{"compound": "TiWTa4C6", "space_group": "#156", "method": "PBEsol", "volume [Å³/atom]": 11}
{"compound": "MgZnO2", "space_group": "Cm", "system": "+1.5% uniaxial strain along [010]", "method": "PET-MAD-S 1.6 (machine-learned potential)", "volume [Å³/atom]": 12}